Computed values

compound; theory; remark; result
glassy Sn–Ge–S (12 at.% Sn, 35 at.% Ge and 53 at.% S); r2SCAN+rVV10; a learned potential made the glass; "electronic contribution to the dielectric constant 9.11; ε_static 18.6"
glassy HfZrLaOx (Hf:Zr:La = 82:10:8); r2SCAN+rVV10; "a learned potential made the glass; this method failed its lab check; its conductivities tend to be low"; thermal conductivity at 600 K from Allen-Feldman theory 1.00 W m⁻¹ K⁻¹
amorphous Ta32Zr31Hf25Si12 oxide; r2SCAN+rVV10; "a learned potential made the glass; this method failed its lab check; its conductivities tend to be low"; "Allen–Feldman (AF) thermal conductivity at room temperature 0.726 W m⁻¹ K⁻¹; thermal diffusivity D at room temperature 0.320 mm²/s"
glassy Al0.41B0.37Mg0.22Ox; r2SCAN+rVV10; a learned potential made the glass; "density ρ 2.707 g/cm^3; Young's modulus E 108.356 GPa; mean number of nearest neighbours around a cation 4.106; average bond distance 1.747 Å; formation energy per atom (E_form) -2.919 eV/atom"
glassy gallium zinc indium oxide (Zn/(Ga+Zn+In) = 0.33, In/(Ga+Zn+In) = 0.28); r²SCAN; a learned potential made the glass; static k value 13.749
amorphous Zr65Ba19Ti16 oxide; r²SCAN; a learned potential made the glass; static k value 21.202
glassy Al0.5B0.45Zr0.05Ox; r2SCAN+rVV10; "a learned potential made the glass; this method failed its lab check; its conductivities tend to be low"; "thermal conductivity at 100 K from Allen-Feldman theory 0.419 W m⁻¹ K⁻¹; thermal conductivity at 150 K from Allen-Feldman theory 0.613 W m⁻¹ K⁻¹; thermal conductivity at 200 K from Allen-Feldman theory 0.756 W m⁻¹ K⁻¹; thermal conductivity at 250 K from Allen-Feldman theory 0.861 W m⁻¹ K⁻¹; thermal conductivity at 400 K from Allen-Feldman theory 1.04 W m⁻¹ K⁻¹; thermal conductivity at 500 K from Allen-Feldman theory 1.11 W m⁻¹ K⁻¹"
glassy Ge–Te (45 at.% Ge and 55 at.% Te); r2SCAN+rVV10; a learned potential made the glass; "harmonic specific heat at 500 K 0.240 J g⁻¹ K⁻¹; harmonic specific heat at 600 K 0.241 J g⁻¹ K⁻¹"